compound & space group & method & result \\
\hline
Ti5CuBi3 & P63/mcm & r²SCAN & interband imaginary permittivity ε″ at 0.5 eV 69; interband imaginary permittivity ε″ at 0.75 eV 41; interband imaginary permittivity ε″ at 1 eV 32; interband imaginary permittivity ε″ at 1.25 eV 25; interband imaginary permittivity ε″ at 1.5 eV 25; interband imaginary permittivity ε″ at 2 eV 18 \\
Ga2Ir3Ti2 & R-3m & r²SCAN & interband imaginary permittivity ε″ at 3 eV 23; interband imaginary permittivity ε″ at 5 eV 14 \\